Computed values

- B6EuIr12 (R-3m): PBE+U volume per atom 13.2 Å³ per atom